Computed values

[DFT (PBEsol)] tetragonal W₂IrNiCu₂Al₂ in #115, using the Ti₂IrNiCu₂Al₂ cell parameters: density of states N(E) averaged over approximately EF ± 0.2 eV = 0.830 states/eV per atom